DFT results

HSE06@PBE run on NaLaSn2O6 [No. 121] finished: calculated smallest valence-to-conduction band gap at the same k-point = 3.251 eV